## O-vacancy defect in a-In-Ga-Zn-O of metal composition In:Ga:Zn = 1:3:2 (atomic), 3-site average, 2 In + 1 Ga around O
HSE06 results
remark: a learned potential made the glass; probably too shallow; leaves out levels buried in the valence band
filled KS defect level vs. CBM, q = 0: -1.91 eV

## Ge(100)-(2×1), with one Cl on each dimer atom, etch step (*Ge)2(*GeCl)GeCl + H(g) → (*Ge)2GeHCl + *GeCl• (H• breaking the Ge-Ge dimer bond), 1.28 nm² cell
r2SCAN+rVV10 results
ΔZPE of reaction (separated reactants → product): 0.19 eV

## InSb (F4̄3m), γ-line for a rigid shift of 1/6[112̄] on the (111) plane, glide set, 3% normal extension of the slip plane, enthalpy-type fault energy at the fixed normal stress this strain produces
HSE06 on r2SCAN geometries results
remark: not checked against measurements; the cell has little or no gap
unstable stacking energy, atoms relaxed only perpendicular to the fault plane: 845 mJ/m²
GSFE at full slip (normal relaxation only): 29.8 mJ/m²

## amorphous HfO₂ film surface with an areal OH density of 6.7/nm², reaction O-H* + HfCp(NMe2)3 → O-Hf(C5H5)(NMe2)2* + HNMe2 (HfCp(NMe2)3 = (cyclopentadienyl)tris(dimethylamido)hafnium) at a full inhibitor layer of pivalic acid (bound by tBuCOOH + OH* → C5H9O2* + H2O; 3.3 per nm²), 1.19 nm² periodic slab model
rev-vdW-DF2//r2SCAN+rVV10 results
remark: not checked against measurements; a surface atom is drawn up, over an unknown barrier; one patch of a glass that a learned potential made
reaction energy to the adsorbed products, relative to the separated reactants: 1.33 eV
net reaction energy with reactants and products at infinite separation: 1.09 eV

## single Sn atom on freestanding pristine monolayer 1T-SnS₂
r2SCAN+rVV10 results
remark: not checked against measurements; may not be converged; the highest hop lies on one face, not in the crossing
penetration barrier through the sheet from the landing site: 1.88 eV

## reaction MoCl₅(gas) + 5/2 H₂O(gas) ⟶ Mo(solid) + 5/4 O₂(gas) + 5 HCl(gas)
rev-vdW-DF2 results
remark: this method missed its lab check, putting depositions too far uphill
ΔE_el for the reaction: 6.73 eV
Δ_rG at 200 °C, p_i = 1 bar for every gas: 4.63 eV
Δ_rG at 300 °C, p_i = 1 bar for every gas: 4.29 eV
Δ_rG at 400 °C, p_i = 1 bar for every gas: 3.95 eV

## H-precovered Si(001)-(2×1), reaction site excepted, with one Ga atom in the subsurface directly under the site, reaction Ge2H6(g) → GeH3* + GeH3* (dissociative adsorption) at the two atoms of one dimer (bare Si and bare Si), 2.36 nm² simulation cell
r2SCAN+rVV10 results
remark: this method missed its lab check on barriers; other bonds change too; the product isn't quite the equation's
reverse barrier: 0.85 eV

## InGaZnO₄ in a low-density amorphous state at 4.75 g/cm³, O atom (bonded to 2 In, 1 Ga and 1 Zn; 3.78 Å from the defect) at interstitial H (charge -1; as a hydroxyl; nearest metals Zn at 2.4 Å, Zn at 2.4 Å, Zn at 2.5 Å, Zn at 2.5 Å and Ga at 2.6 Å)
r2SCAN results
remark: not checked against measurements; a learned potential made the glass; it may ionize in a larger cell; metals trap two of the electrons, and in HSE06 such forms are almost never as stable as charge +1; without the cell's charged background, about 0.2 eV higher per unit of positive charge; with the core hole its sign may differ
initial-state chemical shift of the O 1s binding energy from its mean in the defect-free film: 0.23 eV
initial-state contribution to the O 1s binding energy shift, referenced to the same atom with no defect present: 0.09 eV

## wurtzite BeO, point defect V_Be, lowest-energy configuration for each charge state
HSEsol results
remark: not checked against measurements
Ω_rel at q = 0: 2.3 Å3
biaxial strain coefficient of the formation energy, (001) plane, tensile strain positive, charge state q = 0: -76 meV/%
strain derivative of the defect formation energy for uniaxial stress along [100] (tensile strain positive), charge state 0, minimum over defect orientations: -57 meV/%
maximum ∂E_form/∂ε over orientations, uniaxial tension along [100] with lateral relaxation, charge state 0: -14 meV/%

## W at the Σ5 (310)[001] symmetric tilt grain boundary in fcc Rh, substituted for Rh, areal solute concentration 1.09 atoms/nm²
LAK + Landauer transport results
remark: the same calculation in r2SCAN missed its lab check on pure metals' clean boundaries; may not be converged
RA_doped − RA_clean: 0.034 fΩ m²
area-specific resistance: 0.536 fΩ m²
average electron reflection coefficient: 56.1 %
Landauer G/A: 1.046 ×10¹⁵ S/m²

## gas-phase reaction Zr(N(CH3)2)4 + SiH(NH2)3 → ZrH(N(CH3)2)3 + Si(NH2)3(N(CH3)2), second reactant: a molecular model of a hydride on nitride; surface modeled: silicon nitride
transition-state theory with Eckart tunneling on ωB97M-V//ωB97X-D3(BJ) results
remark: not checked against measurements; another of the model's groups binds in the highest saddle, which may lie too low; overstated, as the saddle lies below the reactants
log10 P_rxn (per collision, T = 100 °C, high-pressure limit): -3.6
log10 P_rxn (per collision, T = 200 °C, high-pressure limit): -4.1
log10 P_rxn (per collision, T = 300 °C, high-pressure limit): -4.8
log10 P_rxn (per collision, T = 400 °C, high-pressure limit): -5.2

## K4P3 (Cmcm), r2SCAN structure, axes a < b < c
r2SCAN results
remark: without dispersion, so weakly bound layers or chains may lie too far apart
v_F (Fermi-surface average): 2.92 ×10⁵ m/s